First-principles data

LDA predicts that polar orthorhombic (Pca21) Hf0.5Zr0.5O2 with Ti on 6.25% of the cation sites ((111) film at -3% biaxial strain, one quasi-random Hf15Zr15Ti2O64 cell, single domain, axis 1 the long one and 3 along the polarization as counted from fluorite) (remark: not checked against measurements) has a 33 component of the piezoelectric stress tensor e of -2.56 C/m2, a 31 component of the piezoelectric stress tensor e of -1.02 C/m2, a 32 component of the piezoelectric stress tensor e of -1.94 C/m2, a 15 component of the piezoelectric stress tensor e of -0.13 C/m2 and a 24 component of the piezoelectric stress tensor e of 0.88 C/m2.
r²SCAN predicts that Al_In defect near the interface between amorphous HfO2 and the amorphous In3GaZn2O8 beneath it (1.5 Å into the amorphous In3GaZn2O8 from interface 1) (remark: one site in one model; one charge is only metastable; the glass itself may hold the carrier; the same calculation in HSE06 missed its lab check) has a +1/0 trap level above the valence band edge of amorphous In3GaZn2O8 of -0.14 eV.
r2SCAN+rVV10 gives the etch step H2O2(g) → H2O (near the surface, with no covalent bond to it) + O (on a further Si and a further Si), with the surface's Si-Si parted (the first reaction of H2O2 near the Si-Ge back bond of (*Ge)2(*SiH)SiH; Ge in place of two of the site's Si neighbours) on Si(100)-(2×1), with one H on each dimer atom (1.18 nm² cell) (remark: this method missed its lab check on barriers; another bond may react more easily) a reaction barrier with respect to the adsorbed reactant of 0.73 eV, a transition state energy with respect to the separated reactants of 0.44 eV, a transition-state energy relative to the final state, ETS − EFS of 5.38 eV and an overall activation barrier (maximum energy increase from any state to a subsequent one) of 0.73 eV.
DD-RSH-CAM predicts that Zr on C's site in 4H-SiC [P63mc] (on the 2a site with 4 Si neighbours at a mean 1.89 Å) has a highest stable charge state of 4 e and a lowest charge state that is stable of -1 e.
r²SCAN predicts that an In atom (bonded to 5 O; 2.76 Å from the defect) at interstitial H (charge +1; as a hydroxyl; nearest metals Zn at 2.2 Å, Zn at 2.5 Å, In at 2.6 Å, In at 2.8 Å and In at 2.8 Å) in amorphous indium gallium zinc oxide with an atomic ratio of In:Ga:Zn = 1:1:2 (remark: such values missed their lab check, which had only other elements; a learned potential made the glass) has a ¹¹⁵In quadrupolar coupling constant C_Q of -216 MHz and an asymmetry ηQ of the quadrupole coupling tensor of 0.85.
RPBE predicts that Mo(110) with In in a quarter of its top layer (remark: the added element's arrangement is assumed) has a WF of 4.33 eV.
ωB97M-V/SMD//B3LYP-D4 with 12 explicit outer waters and a learned potential's vibrations predicts that the aqueous conversion of [In(NO3)3(H2O)3] (octahedral, singlet, ligand bound by 3 O) to [In(NO3)3(H2O)2] (pentagonal bipyramidal, singlet, ligand bound by 5 O) (balanced by liquid water; ligand, in any protonation state: nitrate) (remark: not checked against measurements; unsure by about 10 kJ/mol; a species may have a lower form) has a standard Gibbs free energy change at 25 °C of 15.0 kJ mol⁻¹.
DD-PBE0 gives amorphous InGaZnO4 containing an O_i defect (at a site where it rests at charge 0 as a peroxide ion, with O bonded to Zn at 1.94 Å, In at 2.19 Å, and O bonded to In at 2.16 Å, In at 2.20 Å, In at 2.30 Å) (remark: a learned potential made the glass; not checked against measurements, and a related check on crystals missed; a single hole may be bound too weakly; one site in one model) an Ec − ε(0/−) of 0.85 eV, an Ec − ε(−/2−) of 1.41 eV, an ε(0/−) − Ev of 2.68 eV and an ε(−/2−) − Ev of 2.12 eV.
GGA-PBEsol predicts that the band of the bend of NH bonded to two Si (mixed with the antisymmetric Si-N stretch of NH bonded to two Si; 9 modes per cell) on β-Si3N4(0001) with 6.0 Cl and 6.0 NH per nm² (1.5 nm² cell) (remark: not checked against measurements; rough, from few k-points) has a sum of the two in-plane components of the infrared intensity per cell of 3600 km/mol.
harmonic transition-state theory on r2SCAN+rVV10//rev-vdW-DF2 gives the reaction MoCl5* → MoCl4* + Cl* on Si-terminated tetragonal MoSi2(112) precovered with 19.4 Mo per nm² (1.24 nm² cell) (remark: the same calculation in rev-vdW-DF2 missed its lab check on clean surfaces' barriers; the saddle has no imaginary mode on a rigid slab; may be too fast, as any rise to the separated fragments isn't counted; further bonds break past the saddle) a log10 of the reactive sticking coefficient at 300 °C of 0.0.
r2SCAN+rVV10 gives the reaction SiMe2(nBu)(NMe2) → C8H20NSi* + H* (by C-H scission, with the H going to the surface's N; SiMe2(nBu)(NMe2) = butyl(dimethylamino)dimethylsilane) on clean TiN(100) (1.16 nm² cell) (remark: this method missed its lab check on barriers; crowded by its periodic images) an energy barrier with respect to the adsorbed state of 1.17 eV and an ETS relative to the separated reactants of -0.36 eV.
LDA predicts that Mg and Si co-doped wurtzite GaN (16.7% and 16.7% of cation sites, respectively) ((0001) film at -2% biaxial strain, one quasi-random Ga32Mg8Si8N48 cell) (remark: not checked against measurements) has a longitudinal wave velocity along the c axis at constant electric displacement of 8.70 km s⁻¹.
RPBE//rev-vdW-DF2 gives the reaction COOH* → CO* + OH* on Si-terminated IrSi(011) (axes b < a < c) (remark: not checked against measurements) a reaction energy relative to isolated adsorbed species, without coadsorbate interactions of -0.92 eV.
harmonic transition-state theory on rev-vdW-DF2 predicts that Co(PF3)4* dissociation into Co(PF3)3* and PF3* on the Co/Si-terminated CoSi(100) surface (remark: this method missed its lab check on barriers; the path may rise further; only an estimate, as no saddle converged) has a log10 of the forward rate coefficient in s⁻¹ at 200 °C of 8.8, a log10 of the forward rate coefficient in s⁻¹ at 300 °C of 9.2, a log10 of the forward rate coefficient in s⁻¹ at 400 °C of 9.5 and a log₁₀(k_−1/s⁻¹), reverse step, per site with θ = 1 for each reacting adsorbate, T = 300 °C of -12.1.
r2SCAN+rVV10 gives a C atom (bonded to 3 H and C; one of 2 alike) of gaseous 1-dimethylamino-2-methyl-2-propanol (Hdmamp) (isolated molecule) a C–H bond length of 1.09 Å and a carbon–carbon bond length of 1.52 Å.
r2SCAN + spin-orbit coupling predicts that CuAuSn [I4/mmm] (remark: not checked against measurements) has a total Fermi surface area, summed over both spins of 27.6 Å⁻², a vF (Fermi-surface average) of 11.5 ×10⁵ m/s and a Fermi-level DOS per atom of 0.293 states/(eV atom).
transition-state theory on optB88-vdW//r2SCAN+rVV10 predicts that tetrakis(ethylmethylamido)hafnium adsorbed on a full inhibitor layer of bis(dimethylamino)dimethylsilane (bound by SiMe2(NMe2)2 + H* → SiC4H12N* + C2H7N; 2.1 per nm²) on amorphous SiO2 surface with an OH density of 4.1 nm⁻² (1.45 nm² cell) (remark: not checked against measurements; one patch of a glass that a learned potential made; the slab has a lower form; with estimated vibrations) has a log10 of the molecular desorption rate constant in s⁻¹ at 150 °C of 8.3, a log10 of the molecular desorption rate constant in s⁻¹ at 250 °C of 10.7 and a log10 of the molecular desorption rate constant in s⁻¹ at 350 °C of 12.2.
ωB97M-V//ωB97X-D3(BJ) gives the gas-phase dissociation Ru(dmpd) → Ru + dmpd (dmpd: 2,4-dimethylpentadienyl) (remark: not checked against measurements; an atom's spin-orbit lowering may be too small) a bond cleavage energy at 0 K of 3.04 eV.
r2SCAN+rVV10//rev-vdW-DF2 gives Ru(C5H7O2)3(cr) (molecular crystal, space group P21/c, 4 formula units per primitive cell, an ordered model of a disordered crystal) (remark: the same calculation in rev-vdW-DF2 missed its lab check on differences between like compounds) an electronic energy change on sublimation (no vibrational terms) of 154.3 kJ mol⁻¹ and a Δ_subH at 298 K of 148.9 kJ mol⁻¹.
RPBE//rev-vdW-DF2 gives the reaction Rh(acac)(CO)2* → Rh(CH3C(O)CHC(CH2)O)(CO)2* + H* on Rh(111) precovered with 1.3 acac per nm² (1.57 nm² cell, acac: acetylacetonate) a forward barrier Ea,fwd, referenced to the adsorbed reactant of 0.63 eV, a transition-state level on the energy profile, with the gas-phase reactant as zero of 0.41 eV and a TS energy shift, covered minus clean surface, gas-referenced of 0.66 eV.
LAK + Boltzmann transport with a constant mean free path predicts that Na2CdPb [F-43m] (r2SCAN structure) (remark: the same calculation in r2SCAN missed its lab check) has an ordinary RH at 295 K (low-field limit, negative if electron-like) of -26.5 ×10⁻¹⁰ m³/C.
rev-vdW-DF2//r2SCAN+rVV10 predicts that HfCl4 adsorbed on a full inhibitor layer of pyridine (bound by pyridine → C5H4N* + ½ H2; 4.7 per nm²), less one molecule per cell, on bare copper(111) (1.48 nm² cell) (remark: not checked against measurements; it binds more strongly between the inhibitors) has an E_ads of the molecule (negative = bound) of -0.60 eV.
HISS gives hydrogen interstitial (H_i) in amorphous Ga-Zn oxide with Ga:Zn = 1:5 (150-atom sample no. 4, Fermi level at the conduction band minimum, against ½H2) (remark: a learned potential made the glass; not checked against measurements) a ΔEf of the most stable configuration among the sites, q = +1 of -0.41 eV and a minimum formation energy across sites in the -1 charge state, excluding non-hydride configurations at -1 of -0.22 eV.
PBE0-D3(BJ)/SMD//B3LYP-D4 predicts that the attack of OH⁻(aq) that breaks the Ti–O bond of Ti(OH)3-OSi(OH)3 (a cluster representing titanium silicate) (3 further explicit waters, etchant at 1 mol/L, hydrolysis) (remark: this method missed its lab check; the change with temperature is unreliable; the vibrations don't confirm a saddle; the metal has fewer neighbors than in many solids, so may react far more easily than its film; the metal may hold too few waters; ωB97M-V's barriers on metals are below measured ones; forms with a further bridge, which can be much lower, were left out) has a log10(k_Eyring/s⁻¹) per bond at 80 °C with 1 mol/L etchant of 5.8.